First-principles data

LaNi4Zn (space group F-43m, no. 216) / r²SCAN / reflectance (450 nm) 45 % / reflectance (550 nm) 59 % / reflectance (633 nm) 63 % / reflectance (650 nm) 63 %
Na2MgNiF6 (space group P21/c, no. 14) / r2SCAN+U / nearest neighbours (Mg–F) 1.98 Å / nearest neighbours (Ni–F) 2.01 Å / nearest neighbours (Na–F) 2.27 Å
Rb2CdUTe4 (space group P2/m, no. 10) / r2SCAN+rVV10 / sizes of spin moments (with spin-orbit coupling, U) 2.09 μB / net spin moment (with spin-orbit coupling) 1.93 μB per formula unit
CuAmCl6 (space group C2/m, no. 12) / r2SCAN+rVV10 / electron mass within layers 1.4 m_e / electron density of states mass 4.1 m_e / effective density of conduction states at 300 K 2.1e+20 per cm³ / distance to the next conduction band of its spin 0.00 eV / distance to the conduction bottom of the other spin 2.39 eV / hole mass 2.6 m_e
NaGd(SO4)2·H2O (space group P3221, no. 154) / r²SCAN / field gradient Vzz (S) -0.37 ×10²¹ V/m² / field gradient's asymmetry (S) 0.76 / quadrupole coupling size (S) 0.619 MHz / highest NQR line (S) 0.338 MHz
Fr4CoO4 (space group C2/m, no. 12) / r2SCAN+U+rVV10 / field gradient Vzz (Co) 0.91 ×10²¹ V/m² / field gradient's asymmetry (Co) 0.31 / quadrupole coupling size (Co) 9.29 MHz / highest NQR line (Co) 1.97 MHz / field gradient Vzz (O) -8.42 ×10²¹ V/m² / field gradient's asymmetry (O) 0.71
InSb3 (space group P4/nmm, no. 129) / r2SCAN+rVV10 / states at the Fermi level per eV per atom of its element (In 5s) 0.062 / states at the Fermi level per eV per atom of its element (In 5p) 0.087 / states at the Fermi level per eV per atom of its element (Sb 5s) 0.031 / states at the Fermi level per eV per atom of its element (Sb 5p) 0.23
C8H20N2O4 (space group P-1, no. 2) / r2SCAN+rVV10 / formation energy -0.46 eV/atom
C20H16N6O8S2 (space group P-1, no. 2) / r2SCAN+rVV10 / electrons per atom (filled shells, N 2p) 3.2 / band centre from the valence band top (filled shells, N 2p) -7.02 eV / electrons per atom (filled shells, S 3p) 3.8 / band centre from the valence band top (filled shells, S 3p) -4.26 eV
La2ScTiS6 (space group P21/c) / r²SCAN / electrons per atom (filled shells, S 3p) 4.7 / band centre from the valence band top (filled shells, S 3p) -3.29 eV
HfTcPtAl (space group F-43m, no. 216) / r²SCAN / distance to the next valence band 0.00 eV
TaNbCr4 (space group F-43m, no. 216) / r²SCAN / states at the Fermi level per eV per atom of its element (Ta 5d) 0.60 / states at the Fermi level per eV per atom of its element (Nb 4d) 0.67 / states at the Fermi level per eV per atom of its element (Cr 3d) 0.94